Calculated properties

According to DFT-PBE, ordered KBr0.5I0.5 (P4/mmm) (applied [100]–[001] shear of +6.75%) has a strain energy E_s of 0.906 meV per atom and a τ_shear of 0.121 GPa.
At the rev-vdW-DF2 level, SnSSe (P3m1) (P3m1 order with 20% unlike pairs) shows a cell volume per atom of 24.6 Å³ per atom.
At the DFT-PBE level, Sn5MgO6 (Cm) (+2.4% uniaxial deformation along [010]) shows an a of 11.36 Å, a length of lattice vector b of 5.612 Å, a lattice constant c of 7.387 Å, a density of 5.171 g/cc, a mean nearest-neighbor separation of 2.152 Å and a shortest center-to-vertex distance in the Sn coordination polyhedron of 2.242 Å.
At the revPBE level, Ag (metallic silver) (R-3m) (remark: doubtful) shows a mean carrier speed at the Fermi energy of 13.21 10⁵ m/s.
At the DFT-HSE06 level, In8Te3Se3S2 (P3m1) shows a computed energy band gap of 0.72 eV.
According to PBE+D3(BJ), In2S3 (diindium trisulfide) (Cc) has a m_e* of 0.21 m_0.
At the DFT-PBEsol level, InGaAsBi (Pmm2) (on the lattice of InGaAsSb) shows a computed energy band gap of 0.00 eV.
At the PET-OMat-S (machine-learned potential) level, CrTaP8 (C2) ((001) biaxial strain, ε = +1%) shows a cell volume per atom of 16.3 Å³ per atom.
At the DFT-PBEsol level, cobalt pentlandite (Co9S8) shows a density of states N(E) averaged over approximately E_F ± 0.4 eV of 0.440 states/eV per atom.
At the DFT-PBEsol level, NbInCs4Br12 (R-3m) (+0.8% uniaxial deformation along [11-20]) shows a computed energy band gap of 0.50 eV.
According to DFT-PBEsol, NiS (nickel sulphide) (P42/mmc) has a density of 4.934 g/cc, a mean nearest-neighbor separation of 2.170 Å, an a of 3.275 Å, a lattice constant c of 5.697 Å and an average distance from the Ni site to its 4 nearest neighbors of 2.170 Å. In experiments on NiS (millerite, R3m), the density is 5.3 g/cm³.
According to PET-OMat-S (machine-learned potential), SnGe (P63mc) has a formation energy of 0.03 eV/atom.